First-principles data

Crystal & System & Theory & Remark & ε(1+/0) − Ev [eV] \\
\hline
interstitial Ga in Si-rich a-SiN:H (13 at.% H) & averaged over the lowest-energy site in each cell & HSE06 on r2SCAN geometries & not checked against measurements; the glass is a bond-switching model & 2.23 \\